1. (2×2) phase of fcc-site O on Ir(111) at 1/4 ML coverage, O atom (bonded to H and O, and to Ir of the surface; donating an H bond to O) of intact adsorbed H2O2, 0.98 nm⁻² coverage: PBEsol ΔSCF on r2SCAN+rVV10 geometries (remark: not checked against measurements; at best metastable, as a reacted form is lower) O 1s CLS (ref. O bonded to H and O in gaseous H2O2, work function of the adsorbate-free surface added) -2.03 eV
2. HfO2/Si(001) interface, O atom (bonded to 4 Hf at 2.05 to 2.27 Å; 2.6 Å from the defect's centre; 4.4 Å into the amorphous HfO2 from the interface) at an O vacancy (charge 0; 4.2 Å into the amorphous HfO2 from the interface) in a stack: HSE06 ΔSCF (remark: atoms' shifts narrowly missed their lab check; one small model of the interface) ΔE_B(O 1s) relative to the same atom in the defect-free system -0.01 eV
3. clean RuAl(110) slab, O atom (bonded to H and O) of intact adsorbed H2O2, 1.00 nm⁻² coverage: RPBE ΔSCF on r2SCAN+rVV10 geometries (remark: not checked against measurements; at best metastable, as a reacted form is lower) O 1s CLS (ref. O bonded to H and O in gaseous H2O2, work function of the adsorbate-free surface added) -4.68 eV
4. Si(001)/nitrided SiO2/HfO2 stack, O atom (bonded to 2 Si at 1.65 to 1.67 Å and 1 Hf at 2.49 Å; 2.7 Å into the amorphous SiO2 from the SiO2/HfO2 interface nearest the channel's lower face) in a stack: r2SCAN ΔSCF on HSE06 geometries (remark: atoms' shifts narrowly missed their lab check; one small model of the interface) O 1s CLS (ref. mean BE inside a-SiO2 on the upper channel surface) 1.13 eV
5. amorphous InGaZnO4, O atom (neighbours Ga at 1.98 Å (which has 4 O), In at 2.13 Å (5 O), Zn at 2.16 Å (5 O), In at 2.20 Å (5 O); 2.27 Å from the defect) at an O vacancy (charge +2; the missing O was bonded to 1 In, 2 Ga and 1 Zn; nearest metals Ga at 2.3 Å, In at 2.4 Å, Ga at 2.5 Å, Ga at 2.8 Å and Zn at 2.9 Å): r2SCAN ΔSCF (remark: not checked against measurements; a learned potential made the glass; without the cell's charged background, about 0.2 eV higher per unit of positive charge) O 1s core-level shift (CLS) from the mean O binding energy in the pristine film 0.35 eV
6. a-In-Zn-O (cation ratio In:Zn = 1:5), O atom (neighbours Zn at 1.91 Å (which has 3 O), Zn at 2.01 Å (3 O), In at 2.18 Å (5 O), In at 2.26 Å (5 O); 2.08 Å from the defect) at an O vacancy holding one H (charge -1; as H on metal; the missing O was bonded to 1 In and 3 Zn; nearest metals Zn at 1.8 Å, Zn at 2.2 Å, In at 2.3 Å, Zn at 2.5 Å and Zn at 3.1 Å): r2SCAN ΔSCF (remark: not checked against measurements; a learned potential made the glass; it may ionize in a larger cell; metals trap two of the electrons, and in HSE06 such forms are almost never as stable as charge +1; without the cell's charged background, about 0.2 eV higher per unit of positive charge) O 1s core-level shift (CLS) from the mean O binding energy in the pristine film -0.20 eV
7. zircon-type hafnium silicate, antisite Si on the Hf sublattice, charge 0, atom: O with 2 Si at 1.65 to 1.77 Å and 1 Hf at 2.16 Å, 1.8 Å from the defect: PBEsol ΔSCF on r2SCAN geometries (remark: such values missed their lab check) O 1s core-level binding energy shift from the defect-free crystal 1.18 eV
8. quartz (silica) (P3_221), N in an interstitial position, charge -1, atom: O with 1 N at 1.46 Å and 1 Si at 1.83 Å, part of the defect: r2SCAN ΔSCF (remark: such values missed their lab check) O 1s core-level binding energy shift from the defect-free crystal -2.17 eV, initial-state O 1s binding-energy shift with respect to the pristine crystal -1.57 eV, final-state term of the O 1s CLS (referenced to the defect-free bulk) -0.60 eV
9. HfZrO4 (Pc), Ge on Hf's site, polar orthorhombic phase, Hf and Zr in alternate (001) planes, charge 0, atom: O with 1 Ge at 1.86 Å, 1 Hf at 2.22 Å and 1 Zr at 2.26 Å, 1.9 Å from the defect: PBEsol ΔSCF on r2SCAN geometries (remark: such values missed their lab check) O 1s core-level shift relative to the same site in the perfect crystal 0.26 eV, O 1s binding energy minus its site-averaged value in the defect-free lattice 0.03 eV
10. a-Ga-Zn-O (cation ratio Ga:Zn = 1:5), O atom (neighbours Ga at 1.88 Å (which has 4 O), Zn at 1.98 Å (4 O), Zn at 2.01 Å (5 O); 2.98 Å from the defect) at an O vacancy holding one H (charge +1; as H on metal; the missing O was bonded to 2 Ga and 1 Zn; nearest metals Ga at 1.7 Å, Zn at 1.8 Å, Ga at 3.0 Å, Zn at 3.5 Å and Zn at 3.5 Å): r2SCAN ΔSCF (remark: not checked against measurements; a learned potential made the glass; includes a lasting rearrangement of the glass; without the cell's charged background, about 0.2 eV higher per unit of positive charge) O 1s core-level shift (CLS) from the mean O binding energy in the pristine film -0.51 eV
11. amorphous In-Ga-Zn oxide (In:Ga:Zn = 2:2:1), O atom (neighbours In at 2.08 Å (which has 5 O), In at 2.08 Å (6 O), In at 2.11 Å (5 O); 2.6 Å from the defect) at interstitial H (charge -1; as H on metal; nearest metals In at 1.9 Å, In at 2.0 Å, Ga at 2.6 Å, Ga at 3.1 Å and In at 3.1 Å): r2SCAN ΔSCF (remark: not checked against measurements; a learned potential made the glass; usually not the lowest form at this charge; without the cell's charged background, about 0.2 eV higher per unit of positive charge) O 1s core-level shift (CLS) from the mean O binding energy in the pristine film -0.59 eV
12. amorphous indium gallium zinc oxide with an atomic ratio of In:Ga:Zn = 1:3:2, O atom (neighbours Ga at 1.87 Å (which has 3 O), Ga at 2.00 Å (5 O), Ga at 2.01 Å (5 O), In at 2.42 Å (6 O); 2.38 Å from the defect) at an O vacancy holding one H (charge +1; as H on metal; the missing O was bonded to 3 Ga; nearest metals Ga at 1.7 Å, Ga at 2.0 Å, Ga at 2.2 Å, Ga at 3.5 Å and Ga at 3.5 Å): HSE06 ΔSCF on r2SCAN geometries (remark: not checked against measurements; a learned potential made the glass; without the cell's charged background, about 0.2 eV higher per unit of positive charge) O 1s core-level shift (CLS) from the mean O binding energy in the pristine film 1.19 eV
13. 4H-silicon carbide, O–O complex (O_i–O_i), 4H polytype, charge -2, atom: O with 4 Si at 1.77 to 1.88 Å and 1 O at 2.30 Å, part of the defect: r2SCAN ΔSCF (remark: such values missed their lab check) O 1s XPS chemical shift vs. O on the C site (q = +2) -4.51 eV, initial-state contribution to the O 1s core-level shift relative to substitutional O on the C site in charge state +2 -5.30 eV, O 1s XPS shift due to final-state effects (referenced to oxygen substituting for carbon in the +2 charge state) 0.79 eV
14. a-In-Zn-O (cation ratio In:Zn = 1:3), O atom (neighbours Zn at 1.92 Å (which has 3 O), Zn at 1.98 Å (4 O), In at 2.15 Å (6 O); 2.23 Å from the defect) at an O vacancy holding one H (charge -1; as H on metal; the missing O was bonded to 1 In and 3 Zn; nearest metals Zn at 1.5 Å, Zn at 1.7 Å, Zn at 1.8 Å, Zn at 2.6 Å and Zn at 2.9 Å): r2SCAN ΔSCF (remark: not checked against measurements; a learned potential made the glass; metals trap two of the electrons, and in HSE06 such forms are almost never as stable as charge +1; without the cell's charged background, about 0.2 eV higher per unit of positive charge) O 1s core-level shift (CLS) from the mean O binding energy in the pristine film -0.71 eV
15. SiO2/Si(001) (model 2), O atom (bonded to 2 Si at 1.61 to 1.65 Å with an angle of 138°; 2.4 Å from the defect's centre; 0.3 Å into the amorphous SiO2 from the interface) at an O vacancy with added H (charge 0; spin moment 1 μB; 1.1 Å into the Si from the interface) in a stack: PBEsol ΔSCF on HSE06 geometries (remark: atoms' shifts narrowly missed their lab check; one small model of the interface; the mean of any spin-split line; the passivant doesn't stay bonded at the defect) ΔE_B(O 1s) relative to the same atom in the defect-free system -0.08 eV
16. Si(100)-(2×1) with every dimer capped by one NH2 and one H, the NH2 groups aligned on one side of the row, O atom (bonded to Mo; one of 2 alike) of intact adsorbed MoO2Cl2, 0.85 nm⁻² coverage: PBEsol ΔSCF on r2SCAN+rVV10 geometries (remark: not checked against measurements; at best metastable, as a reacted form is lower; less sure, as electrons probably drifted into a level that the hole pulls down) O 1s core-level shift with respect to Mo-bound O in gaseous MoO2Cl2 -3.64 eV